Simulation summary

| Crystal | Symmetry | System | Theory | Remark | ⁶⁹Ga isotropic hyperfine coupling [MHz] | Anisotropic part (A∥ − a_iso)/2 of the ⁶⁹Ga hyperfine interaction [MHz] |
|---|---|---|---|---|---|---|
| beta-Ga2O3 | - | Li interstitial paired with Ga-site Ca, charge +1, spin 1/2, on the Ga site with 6 O at a mean 2.00 Å, about C1 symmetry, nucleus: Ga with 4 O at 1.80 to 1.91 Å, 1.91 Å from the atom with the most spin | PBEsol on HSE06 geometries | the isotropic part lacks core polarization | -54.9 | 1.59 |
| wurtzite GaN | #186 | Ga-site Ge paired with Ga-site Ca, charge +1, spin 1/2, about C1 symmetry, nucleus: Ga with 4 N at 1.93 to 1.95 Å, 3.37 Å from the atom with the most spin | HSE06 | the isotropic part lacks core polarization | -11.1 | 0.53 |